Simulation summary

GaPtBa₂ [P2₁/m]
functional: r2SCAN
shear modulus μ: 5.0 GPa
modulus of elasticity: 14.3 GPa
Poisson's ratio ν: 0.43
density ρ: 6.87 g/cc
bulk modulus: 32.2 GPa
universal anisotropy factor AU: 11

Pd₆RhTa [I4/mmm]
functional: r2SCAN
mean Bader basin volume V_Bader of Ta: 12.3 Å3
mean Bader basin volume V_Bader of Rh: 15.2 Å3
mean Bader basin volume V_Bader of Pd: 15.3 Å3

Sc4AuZn3 [P4/mmm]
functional: r2SCAN
spectral reflectance R(λ) at 450 nm: 43 %
spectral reflectance R(λ) at 550 nm: 45 %
spectral reflectance R(λ) at 633 nm: 47 %
spectral reflectance R(λ) at 650 nm: 48 %

MnCd₂Tl₃F₉ [P3̄m1]
functional: r2SCAN+U
mean Bader basin volume V_Bader of Tl: 27.6 Å3
mean Bader basin volume V_Bader of Cd: 13.5 Å3
mean Bader basin volume V_Bader of Mn: 9.5 Å3
mean Bader basin volume V_Bader of F: 14.2 Å3

Zn₂PdNi [P4/mmm]
functional: r2SCAN
colour parameter L*: 81
color coordinate a*: 0.00
CIE b*: 4
CIELAB chroma: 4

Bi₃SnBa₂ [Pnma]
functional: r2SCAN+rVV10
mean Bader effective charge QB of Ba: 1.25 e
mean Bader effective charge QB of Sn: -0.14 e
mean Bader effective charge QB of Bi: -0.79 e

AlFeMnB₂ [Amm2]
functional: r2SCAN
Vzz(Al): -0.90 ×10²¹ V/m²
Al-site field-gradient asymmetry parameter: 0.03
modulus of the aluminum nuclear quadrupole coupling e²Qq/h: 3.20 MHz
position of the highest-frequency peak in the aluminum NQR spectrum: 0.961 MHz

Rb₄GeTcS₆ [P1]
functional: r2SCAN+rVV10 shifted to the HSE06 gap
589 nm refractive index along an indicatrix axis inclined at 8° to a: 2.21
principal refractive index at 589 nm (axis inclined 34° to c): 2.47
principal refractive index at 589 nm (23° from b): 2.53

Ga₃Ag₂Sr [Cmcm]
functional: r2SCAN
spectral width of the hyperbolic regime: 0.00 eV
mean interband ε″ (800–2500 nm): 38

Fe₂SrGe₂ [C2/m]
functional: r2SCAN
dNN(Fe–Ge): 2.45 Å
dNN(Sr–Ge): 3.20 Å

PaO₅As [C2/c]
functional: r2SCAN shifted to the HSE06 gap + SOC
energy at which direct absorption first reaches 1 per micrometre: 5.20 eV
theoretical onset energy in excess of the band gap Eg: 0.45 eV
energy at which direct absorption first reaches 10 per micrometre: 5.85 eV
absorption coefficient at 589 nm from direct transitions: 0.00 per μm
photovoltaic efficiency limit of a 0.5 μm film from direct optical transitions: 0.0 %

Cr₂ZnSe₂S₂ [F4̄3m]
functional: HSE06
theoretical minimum direct band gap: 2.08 eV